Computed values

Within r2SCAN shifted to the HSE06 gap, Ba2TlKF8 [P2/m, #10] is found to have a real part of the refractive index at 589 nm with the electric field 28° off the a axis of 1.52, a refractive index at 33° from [001] at a wavelength of 589 nm of 1.55 and a refractive index n along [010] at λ = 589 nm of 1.55.